Computed values

amorphous In-Ga-O with In:Ga = 1:5, Ga atom (neighbours O at 1.81, 1.86, 1.86 and 1.90 Å; H at 2.18 Å; nearest metal Ga at 2.93 Å; 2.18 Å from the defect) at interstitial H (charge 0; as H on metal; nearest metals Ga at 2.2 Å, In at 2.8 Å, Ga at 2.8 Å, Ga at 3.0 Å and Ga at 3.1 Å) by LAK on r2SCAN geometries (remark: a learned potential made the glass; the structure isn't a minimum in HSE06; this form is never the stable one in HSE06) -> l = 0 component of the spin population in the atom's PAW augmentation sphere -0.008 electrons, atomic p spin population (PAW sphere) -0.005 electrons, d-orbital spin population in the atom's PAW sphere 0.011 electrons
interstitial O in a stack of amorphous HfO2 and amorphous SiO2 between TiN(001) electrodes with 1.7 more O per nm², 3.2 Å inside the electrode from interface 1 (with the amorphous HfO2), 8.6×10¹³ per cm² by DFT (PBEsol) (remark: one site in one model; not checked against measurements) -> E^f at E_F of the metal electrode, vs. O2 molecules 1.55 eV
SiH4/a-Al2O3 with 7.2 surface OH groups per nm², coverage 0.90 per nm², intact by r2SCAN+rVV10 (remark: one small patch, and a learned potential made the glass; the surface is metastable, as it has a lower form; a bond of the surface opens) -> closest nonbonded contact between adsorbate Si and surface O 2.88 Å, maximum adsorption-induced Si–H bond length change 0.015 Å
gaseous Ru(MeCp)(NH2)⁻, doublet, anion of: amido(methylcyclopentadienyl)ruthenium by ωB97M-V//ωB97X-D3(BJ) -> electronic energy of the quartet relative to the doublet 0.51 eV
OH* dissociation to H* and O* on the Si-terminated (112) surface of tetragonal MoSi2 by r2SCAN+rVV10//rev-vdW-DF2 (remark: not checked against measurements) -> ΔE of reaction with adsorbates at infinite separation -0.05 eV
N dangling bond (backed by three Ga) with added H near the interface of Al2SiO5 on GaN(0001), 1.2 Å into the GaN from interface 2, the N face, (000-1), of GaN against Al2SiO5 by HSE06 hybrid DFT (remark: one site in one model; shallow levels aren't counted; a lower structure may be missing) -> charge state stable throughout the band gap of GaN 0.00 e
β-Si3N4, substitutional P on the N site, charge -1, spin 1/2, on the N site with 3 Si at a mean 1.74 Å, about C1 symmetry, nucleus: N with 3 Si at 1.70 to 1.75 Å, 1.75 Å from the atom with the most spin by r2SCAN on HSE06 geometries (remark: this charge is never the stable one; the sign means little, as η is near 1) -> ¹⁴N NQCC -1.34 MHz
an O vacancy near the interface of SiO2 on Si3N4, 0.2 Å into the amorphous Si3N4 from interface 1 by HISS (remark: one site in one model; shallow levels aren't counted; the carrier is trapped on other atoms nearby; the defect moves or rebonds away from this site) -> equilibrium trap charge state with E_F at E_v of a-Si3N4 2 e, most stable charge state when E_F lies at the CBM of a-Si3N4 -1 e
bare Ru(0001) surface, reaction Hf(NMe2)4 → Hf(NMe2)3* + NMe2* (Hf(NMe2)4 = tetrakis(dimethylamido)hafnium) at a full inhibitor layer of hexamethyldisilazane (bound by SiMe3(NHSiMe3) → Si2C6H18N* + ½ H2; 1.9 per nm²), 1.57 nm² cell, gas at 10 Pa by transition-state theory on r2SCAN+rVV10 (remark: not checked against measurements; an unconfirmed saddle; the inhibitors move aside, over an unknown barrier; with estimated vibrations) -> log10 of the forward prefactor in s⁻¹ at 250 °C, with the adsorbed state as the initial state 8.6, log10 of the first-order rate constant for reaction of the adsorbed species, in s⁻¹, at 250 °C -2.3
monoclinic HfO2 [P21/c], interstitial B, charge +2, spin 1/2, about C1 symmetry, nucleus: O with 1 B at 1.44 Å and 3 Hf at 2.15 to 2.26 Å, 1.44 Å from the atom with the most spin by HSE06 hybrid DFT (remark: this charge is never the stable one) -> PAW-sphere p spin population of the atom 0.043 electrons
hexagonal BN, interstitial Ni by r2SCAN+rVV10 with HSE06 band edges (remark: a lower state may be missing; less sure for a partly filled d or f shell; the host's gap may be too narrow) -> donor level (+1/0) above E_v 2.44 eV, donor level (+1/0) below E_c 3.07 eV
BCl3* on diamond(100)-2×1 with singly H-terminated dimer atoms, coverage 0.99 per nm², intact by r2SCAN+rVV10 -> adsorbate charge state from Bader charge analysis (net charge, electron gain negative) -0.01 e, adsorption-induced vacuum level shift 0.01 eV
the gas-phase reaction Al(iPr-amd)Cl2 → Al(CH3CH(CH3)NC(CH3)NCHCH3)Cl2 + CH3, iPr-amd: N,N'-diisopropylacetamidinate by r2SCAN-D4//PBE0-D3(BJ) (remark: not checked against measurements) -> molar reaction enthalpy at 298 K 285.7 kJ mol⁻¹
a Ga dangling bond (backed by three As) near the interface of HfO2 on GaAs(110), 1.0 Å into the GaAs from interface 1, the upper (110) face of GaAs against HfO2, total charge 0, reaction: Ga• + H2 → Ga-H + H by HSE06 hybrid DFT (remark: one path at one site in one model; the H2 is bound to the site; the released atom ends up bonded, not free; an end point may not be fully relaxed; not checked against measurements) -> IS energy referenced to the separated reactants, neutral dangling bond and gas-phase H2 0.44 eV, TS energy referenced to the separated reactants, neutral dangling bond and gas-phase H2 1.17 eV, energy of the separated products relative to the separated reactants 1.44 eV
gas-phase dissociative ionization e⁻ + Ir(Me-amd) → Ir⁺ + Me-amd + 2 e⁻, Me-amd: N,N'-dimethylacetamidinato by PBE0-D3(BJ)//ωB97X-D3(BJ) (remark: not checked against measurements; includes a large, rough spin-orbit shift; a ground state's spin is unsure) -> E_th (thermochemical, 0 K) 11.78 eV
calcium vacancy on the calcium-terminated (010) face of CaSi in the CrB structure, ideal cut, lowest-energy termination by DFT (PBEsol) (remark: not checked against measurements) -> effective formation energy E_f,eff at T = 300 °C, referenced to the stoichiometric bulk 0.97 eV
B adatom on Co/Si-terminated CoSi(100) by optB88-vdW//rev-vdW-DF2 (remark: the same calculation in rev-vdW-DF2 missed its lab check) -> E_f (vs. BH3(g), H2(g)) 0.20 eV
ZrBe5 [P6/mmm], r2SCAN structure by PBEsol + Boltzmann transport with a constant mean free path (remark: not checked against measurements) -> Δρ_⊥/ρ_0 (orbital, averaged over three axes, Bλ = 100 T·nm) 1.9 %, Δρ_⊥/ρ_0 (orbital, averaged over three axes, Bλ = 1000 T·nm) 78 %, longitudinal orbital MR (three-axis average, field × mean free path = 100 T nm) 0.48 %, longitudinal orbital MR (three-axis average, field × mean free path = 1000 T nm) 6.3 %
Cl-terminated Si(100)-(2×1) (one Cl per dimer atom), one impact of a neutral 25 eV Ar atom, incident along the normal, on a line that passes 0.51 Å from Cl 1.9 Å above the top and 0.27 Å from Si at the top, slab at 0 K, depths below the host's highest atom, negative above it by r2SCAN molecular dynamics (remark: one trajectory, not a mean) -> rise in potential energy 284 fs into the simulation 12.60 eV, rise in potential energy 452 fs into the simulation 11.18 eV
pseudomorphic monolayer of Cu on Rh(111) by RPBE (remark: the added element's arrangement is assumed) -> vacuum work function 4.52 eV
amorphous In-Ga-Zn oxide (In:Ga:Zn = 1:1:2), O atom (bonded to 3 In and 1 Zn at 1.98 to 2.30 Å), defect-free, quenched sample 4 by LAK on r2SCAN geometries (remark: such values missed their lab check; a learned potential made the glass) -> ¹⁷O QCC (C_Q) 3.09 MHz
gaseous Fe(PF3)2, name: bis(trifluorophosphine)iron by ωB97M-V//ωB97X-D3(BJ) -> proportion of Fe 4s character in the extra electron's orbital in the optimised anion structure 53 %, proportion of P 3p character in the extra electron's orbital in the optimised anion structure 14 %, proportion of P 3s character in the extra electron's orbital in the optimised anion structure 8 %, proportion of Fe 3d character in the extra electron's orbital in the optimised anion structure 5 %, proportion of the added electron's orbital lying outside the occupied shells of the free atoms at the optimized anion geometry 17 %, RMS orbital radius of the additional electron in the relaxed negative ion 2.1 Å
SiI2OC(CH3)(CHC(CH3)(O)) adsorbed on Si-terminated MnP-type RhSi(011) (axes b < a < c) by rev-vdW-DF2 -> shortest adsorbate-to-substrate O–Si bond distance 1.72 Å, shortest adsorbate-to-substrate C–Si bond distance 1.96 Å, shortest adsorbate-to-substrate Si–Rh bond distance 2.28 Å, shortest adsorbate-to-substrate I–Rh bond distance 2.83 Å, longest carbon-carbon bond length in the adsorbate 1.52 Å, longest C-O bond length in the adsorbate 1.45 Å
amorphous Al2O3 on bixbyite In2O3(001), O atom (bonded to 1 H at 0.96 Å and 2 Al at 1.81 to 1.87 Å; bonded to the added H; 3.6 Å into the amorphous Al2O3 from the interface) at interstitial H (charge +1; 4.2 Å into the amorphous Al2O3 from the interface) in a stack by HSE06 ΔSCF (remark: atoms' shifts narrowly missed their lab check; one small model of the interface; includes a wider rearrangement of the stack) -> E_B(O 1s, with defect) − E_B(O 1s, same atom without defect) 2.46 eV
CH4_ads on platinum (111) by rev-vdW-DF2 -> ΔZPE of adsorption 0.02 eV, sum of net atomic Bader charges over the adsorbate 0.00 e, adsorbate-induced work function change, one adsorbate per 1.29 nm² -0.09 eV, top harmonic vibrational frequency of the adsorbed species 3047 cm^-1
unsupported 8-cation-layer (011) slab cleaved from ferroelectric o-ZrO2 (Pca21), polar axis c, 1×2 cell, with 3 × (F⁻ added on the positive face and O replaced by F on the negative face) per 76 Å² cell by one-shot HSE06 on r2SCAN+rVV10 orbitals and geometries (remark: not checked against measurements; it may have no barrier to the lower form; only metastable; the k-mesh can miss a band edge) -> ionization energy at the positive polar face 8.01 eV, ionisation energy at the polarisation's negative face 7.58 eV, electron affinity of the positive polar surface 2.89 eV, electron affinity of the negative polar surface 2.46 eV, computed bandgap energy (counting any surface states) 5.12 eV
gas-phase dissociative electron attachment e⁻ + Si(nBu)F2 → Si(nBu)F⁻ + F by PBE0-D3(BJ)//ωB97X-D3(BJ) (remark: not checked against measurements) -> E_th (thermochemical, 0 K) 4.66 eV
N-for-Se substitution in a freestanding 1T-phase SnSe2 monolayer by dielectric-dependent range-separated hybrid r2SCAN -> most positive stable charge state 1 e, lower limit of the stable charge-state range -1 e
gas-phase dissociation of the weakly bound complex BCl(OH)⁻ into B(OH) and Cl⁻ by ωB97M-V//ωB97X-D3(BJ) (remark: not checked against measurements) -> energy change on dissociation at 0 K 1.51 eV
clean (010)-oriented NiSi surface (Pnma convention, b shorter than a and c), Cl atom (bonded to W) of intact adsorbed WOCl4, coverage 0.89 per nm² by r2SCAN ΔSCF on r2SCAN+rVV10 geometries (remark: not checked against measurements; the thin slab distorts; the surface is metastable, as it has a lower form; at best metastable, as a reacted form is lower; a charge-transfer final state, so the main line may lie higher) -> Cl 2p3/2 core-level shift (CLS) from Cl bound to W in gas-phase WOCl4 after conversion to the vacuum scale by adding the adsorbate-free surface's work function -3.39 eV, final-state contribution to the Cl 2p3/2 core-level shift relative to Cl bonded to W in gas-phase WOCl4, with the work function of the adsorbate-free surface added -2.02 eV
(3NH2 + NH3)/AlN(0001) with one adsorbate on each top-layer Al, surface N atom (bonded to 3 H; 2.8 Å above the adsorbate-free surface's top heavy atom) beside reacted HF (split into F (on Al) and H (on N)), coverage 1.00 per nm² by r2SCAN ΔSCF on r2SCAN+rVV10 geometries (remark: its lab check passed, but had no case like this; the slab has an unscreened polarization field; the slab's own field lowers the top's lines by roughly 0.55 eV against the substrate's; other products may be lower) -> BE(N 1s) relative to E_vac of the surface prior to adsorption (single-line experimental calibration) 403.77 eV, N 1s binding energy shift relative to the substrate peak 3.07 eV, initial-state term of ΔE_B(N 1s) relative to the substrate line 0.80 eV
CaZn2 [P6_3/mmc], r2SCAN structure by r2SCAN + Boltzmann transport with a constant relaxation time (remark: this method missed its lab check on Hall coefficients for a constant mean free path) -> ordinary low-field Hall coefficient R_H for B ∥ a at 295 K (negative for electrons) 1.19 ×10⁻¹⁰ m³/C, ordinary Hall coefficient R_0 in the low-field limit (T = 295 K, H ∥ c, negative for electrons) 1.83 ×10⁻¹⁰ m³/C, orientationally averaged weak-field ordinary Hall coefficient at 295 K 1.41 ×10⁻¹⁰ m³/C